aqueous complexation reaction [Fe(H2O)6]³⁺ + C2H2N3⁻ = [Fe(C2H3N3)(OH)(H2O)4]²⁺ + H2O, ligand, in any protonation state: 1,2,3-triazole by ωB97M-V/C-PCM//B3LYP-D4 with no outer waters (remark: the same calculation in ωB97M-V/SMD missed its lab check) → log K for binding at 25 °C 30.6
[Fe(C2O4)(H2O)4]^+ + C2O4^2- = [Fe(C2O4)2(H2O)2]^- + 2 H2O (aqueous), ligand, in any protonation state: oxalate by LC-ωPBE-D3(BJ)/SMD//B3LYP-D4 with no outer waters (remark: the same calculation in ωB97M-V/SMD missed its lab check; the method's mean absolute error on like measurements is 8.8 log units) → log K for binding at 25 °C 20.8
[SnCl(H2O)5]³⁺(aq) + Cl⁻(aq) ⇌ [SnCl2(H2O)4]²⁺(aq) + H2O by PBE0-D3(BJ)/SMD//B3LYP-D4 with 12 explicit outer waters (remark: the same calculation in ωB97M-V/SMD missed its lab check; the method's mean absolute error on like measurements is 2.2 log units) → log K for binding at 25 °C 4.1
complexation equilibrium [Ni(H2O)6]²⁺ + C2H3O2⁻ ⇌ [Ni(C2H3O2)(H2O)5]⁺ + H2O in water, ligand, in any protonation state: acetate by r2SCAN-D4/SMD//B3LYP-D4 with 12 explicit outer waters (remark: the same calculation in ωB97M-V/SMD missed its lab check; the method's mean absolute error on like measurements is 1.9 log units) → log K for binding at 25 °C 4.2
aqueous binding of HPO4²⁻ to [Cu(H2O)6]²⁺ yielding [Cu(HPO4)(H2O)4] + 2 H2O, ligand, in any protonation state: phosphate by PBE0-D3(BJ)/SMD//B3LYP-D4 with no outer waters (remark: the same calculation in ωB97M-V/SMD missed its lab check; the method's mean absolute error on like measurements is 8.8 log units) → log K for binding at 25 °C 17.8
the aqueous equilibrium [Ga(C2O4)(H2O)4]⁺ + C2O4²⁻ ⇌ [Ga(C2O4)2(H2O)2]⁻ + 2 H2O, ligand, in any protonation state: oxalate by ωB97M-V/SMD//B3LYP-D4 with no outer waters (remark: this method missed its lab check; the method's mean absolute error on like measurements is 8.1 log units) → log K for binding at 25 °C 20.5, standard-state reaction Gibbs free energy (25 °C) -117.2 kJ mol⁻¹
aqueous binding of H2P2O7²⁻ to [Co(H2O)6]²⁺ yielding [Co(H2P2O7)(H2O)4] + 2 H2O, ligand, in any protonation state: pyrophosphate by ωB97M-V/SMD//B3LYP-D4 with 12 explicit outer waters (remark: this method missed its lab check; the method's mean absolute error on like measurements is 1.8 log units) → log K for binding at 25 °C 2.8, standard-state reaction Gibbs free energy (25 °C) -15.8 kJ mol⁻¹
[Ti(H2O)6]³⁺(aq) + F⁻(aq) ⇌ [TiF(H2O)5]²⁺(aq) + H2O by r2SCAN-D4/SMD//B3LYP-D4 with 12 explicit outer waters (remark: the same calculation in ωB97M-V/SMD missed its lab check; the method's mean absolute error on like measurements is 1.9 log units) → log K for binding at 25 °C 8.5
[Ni(NH3)2(H2O)4]²⁺(aq) + NH3(aq) ⇌ [Ni(NH3)3(H2O)3]²⁺(aq) + H2O by ωB97M-V/SMD//B3LYP-D4 with no outer waters (remark: this method missed its lab check; the method's mean absolute error on like measurements is 8.1 log units) → log K for binding at 25 °C 4.0, standard-state reaction Gibbs free energy (25 °C) -22.9 kJ mol⁻¹
ligand exchange [Au(CH4N2S)(H2O)]⁺ + CH4N2S → [Au(CH4N2S)2]⁺ + H2O in water, ligand, in any protonation state: thiourea by DLPNO-CCSD(T)/CBS//B3LYP-D4 plus ωB97M-V/SMD solvation with no outer waters (remark: the same calculation in ωB97M-V/SMD missed its lab check; the method's mean absolute error on like measurements is 9.5 log units) → log K for binding at 25 °C 14.0
aqueous equilibrium [SnCl3]⁻ + Cl⁻ ⇌ [SnCl4]²⁻ by ωB97M-V/SMD//B3LYP-D4 with 12 explicit outer waters (remark: this method missed its lab check; the method's mean absolute error on like measurements is 1.8 log units; a species may have a lower form) → log K for binding at 25 °C -2.4, standard-state reaction Gibbs free energy (25 °C) 13.8 kJ mol⁻¹
aqueous equilibrium [Au(H2O)2]⁺ + SO3²⁻ ⇌ [Au(SO3)(H2O)]⁻ + H2O, ligand, in any protonation state: sulfite by ωB97M-V/SMD//B3LYP-D4 with 12 explicit outer waters plus a DLPNO-CCSD(T) correction found without them (remark: the same calculation in ωB97M-V/SMD missed its lab check; the method's mean absolute error on like measurements is 2.3 log units) → log K for binding at 25 °C 23.0